LuH₂O₂Cl in P2₁/m, neutral vacant O site (site 1 of 2), 24-atom cell, from the pure elements by HSE -> formation energy 4.27 eV
Cu2MnSiSe4 in Pmn21 by HISS -> calculated widest gap near the Fermi level 2.361 eV, calculated gap between filled and empty levels 2.361 eV, largest spin moment on one atom 4.566 μB
Sc3NO3 in P21/m, (010) surface, 7.8 Å film by r2SCAN+D3(BJ)-ATM -> surface energy 2.27 J/m2
Mo₄S₅Se₂Te, Se-site Sb (site 2 of 2) in a sheet, 1 in 8 by GGA-PBEsol (remark: doubtful) -> ionization energy 5.11 eV